DFT results

Crystal  Symmetry  Case  Theory  Remark  Result
rhodium aluminide  Pm-3m, no. 221  randomly distributed Rh vacancies, 2.8 per 100 lattice sites, or 6% of the Rh sites  DFT-PBEsol  -  typical spacing from one rhodium atom to the closest other rhodium atom 2.95 Å; typical separation of Rh from its nearest Al neighbour 2.56 Å; typical spacing from one aluminum atom to the closest other aluminum atom 2.95 Å
structurally amorphous Rh20Si80  -  melt-quenched  DFT-PBEsol  a learned potential made the glass  typical nearest-neighbor distance rNN among Rh atoms 2.87 Å; typical separation between each Rh atom and its closest Si atom 2.35 Å; typical nearest-neighbor distance rNN among Si atoms 2.36 Å